## NdMn6SiGe5 [No. 187]
MACE-MPA-0 (machine-learned potential) results
shear modulus (Hill average): 78.75 GPa
Young's modulus (Hill average): 190.8 GPa
highest zone-centre vibration of the computed cell: 307.0 cm⁻¹
energy of mixing from NdMn6Ge6 and NdMn6Si6 in the P6/mmm structure: -7.277 meV/atom
Poisson's ratio (Hill average): 0.211
longitudinal speed of sound in a polycrystal: 5.362 km/s

## Y3Sc4N7 [No. 160]
PET-OMat-S (machine-learned potential) results
bulk modulus: 173 GPa

## W2SSe3 [P-1]
GFN1-xTB (tight binding) results
calculated widest gap near the Fermi level: 1.392 eV
calculated gap between filled and empty levels: 1.392 eV

## lanthanum yttriate(010) slab [No. 11], 7.6 Å thick film
PBE0@PBE results
calculated band gap: 5.06 eV